When the neutral Hᵢ defect in diamond cubic silicon [Fd-3m, No. 227] (32-atom cell, from the pure elements) is calculated with DFT (PBE), the E_form is 1.52 eV.